Computed values

orthorhombic SrPb$_{4}$Se$_{4}$S (No. 71) | PET-OMat-S (machine-learned potential) | atomic volume 30 Å³ per atom